{"compound": "splitting of surface-bound CH3C(O)2CHC(CH3)O into surface-bound acac and one O adatom on the (111) face of platinum", "system": "acac: acetylacetonate", "method": "rev-vdW-DF2", "C-O separation at the saddle point for the dissociating bond [Å]": 1.88, "ν‡ (magnitude of the imaginary frequency, fixed slab) [cm^-1]": 252, "total net Bader charge of the adsorbed species in the TS geometry [e]": -0.80, "change in forward activation energy on including zero-point energy [eV]": -0.04}